Calculated properties

Within r2SCAN+rVV10, SrHfTe3 (strontium hafnium telluride) (C2) is found to have an avg. Bader charge (Sr) of 1.47 e, an avg. Bader charge (Hf) of 1.89 e and an avg. Bader charge (Te) of -1.12 e.

Within r²SCAN, YNi3P2 (yttrium nickel phosphide) (C2/m) is found to have an avg. Bader charge (Y) of 1.75 e, an avg. Bader charge (Ni) of -0.02 e and an avg. Bader charge (P) of -0.85 e.

Within r²SCAN, Sr4PtN (strontium platinum nitride) (C2/c) is found to have an avg. Bader charge (Sr) of 1.14 e, an avg. Bader charge (Pt) of -2.49 e and an avg. Bader charge (N) of -2.05 e.

Within r²SCAN, TiTa3Al2C2 (titanium tantalum aluminum carbide) (P3m1) is found to have an avg. Bader charge (Ti) of 1.43 e, an avg. Bader charge (Ta) of 1.04 e, an avg. Bader charge (Al) of -0.28 e and an avg. Bader charge (C) of -1.99 e.